At the r2SCAN+U level, AcFeO3 (Imma) shows a hole effective mass along the a axis of 0.63 mₑ, a c-axis hole effective mass of 0.94 mₑ and a mh* along b of 2.1 mₑ.